formula; space group; system; theory; remark; defect formation energy [eV]
BiSb₃STe₅; Cm; neutral V_Te (site 2 of 5), 30-atom supercell, referenced to the pure elements; PBE+D3(BJ); -; 1.6
Ti4Si3Ge; P2/m; neutral Ti vacancy (site 1 of 2), 32-atom cell, from the pure elements; PBE; doubtful: it includes the strain energy of another functional's geometry; 1.5
In₂AlNAs₂; Imm2; neutral V_Al, 30-atom supercell, referenced to the pure elements; PET-OMAD-S (machine-learned potential); -; 2.6
ordered Mg₀.₅Cd₀.₅SnO₃; R3; neutral V_Sn (site 2 of 2), 40-atom supercell, referenced to the pure elements; PBEsol; -; 10.9
Si₇Ge₆Sn; Cm; neutral Hᵢ, 42-atom supercell, referenced to the pure elements; PBEsol; -; 1.2
β-Si3N4; P63/m; neutral H interstitial, 28-atom cell, Si-rich; PBEsol+D3(BJ); doubtful: it includes the strain energy of another functional's geometry; 3.4
SiO2; C2; neutral Si vacancy (site 2 of 3), 24-atom cell, O-rich; PBE; -; 7.6
ordered Sn₀.₀₆₂₅Si₀.₄₃₇₅Ge₀.₅; I4̄m2; neutral Hᵢ, 32-atom supercell, referenced to the pure elements; r2SCAN+D3(BJ); doubtful: it includes the strain energy of another functional's geometry; 1.5
SnSi₅C₆; P3m1; neutral Si_Sn, 48-atom supercell, referenced to the pure elements; LDA; doubtful: it includes the strain energy of another functional's geometry; -3.4
Ru4GeSi3; R3; neutral Ge vacancy, 32-atom cell, from the pure elements; PET-OMAD-S (machine-learned potential); -; 2.5
ordered Ge₁.₅Si₁.₅N₄; P6̄; neutral V_Si, 42-atom supercell, referenced to the pure elements; r2SCAN+D3(BJ)-ATM; doubtful: it includes the strain energy of another functional's geometry; 12.2
fluorite-type CoSi2; Fm-3m; neutral Si-on-Co antisite, 24-atom cell, Si-rich; r2SCAN; doubtful: it includes the strain energy of another functional's geometry; 0.8
Ge₂N₂O; Cm; neutral V_N, 30-atom supercell, referenced to the pure elements; PBEsol; doubtful: it includes the strain energy of another functional's geometry; 2.8
chalcopyrite copper aluminum disulfide; I4̄2d; neutral Cu_Al, 32-atom supercell, referenced to the pure elements; PET-OMat-S (machine-learned potential); -; 2.3
Al₅GaNP₂As₃; Cm; neutral Gaᵢ, 36-atom supercell, referenced to the pure elements; PBE+D3(BJ); doubtful: it includes the strain energy of another functional's geometry; 1.2
ordered Al₀.₇₅In₀.₂₅N; P4̄3m; neutral Nᵢ, 32-atom supercell, referenced to the pure elements; PET-OMat-S+D3(BJ) (machine-learned potential); -; 3.7